First-principles data

Crystal	Space group	Method	Remark	E_f [eV atom⁻¹]
Ru5PtAl6	C2/m	DFT (r2SCAN)	-	-0.84
trigonal V3WAl2C2	P3m1	DFT (PBEsol)	-	-0.47
tetragonal ordered Mg0.25Hg0.25Zn0.5Se	P-4m2	PET-OMAD-S+D3(BJ) (machine-learned potential)	-	-0.61
monoclinic Nb2Mo4IrAl	Pm	DFT (r2SCAN)	-	-0.24
tetragonal Mg3VRh4	P4/mmm	DFT (PBEsol)	-	-0.47
tetragonal MnNi2Al3	P4/mmm	SOGGA	-	-0.53
Cd2ScZn	F-43m	DFT (r2SCAN)	-	-0.23
trigonal HfZrPtSe6	P3m1	hybrid DFT (HSE06)	doubtful: it includes the strain energy of another functional's geometry	-1.19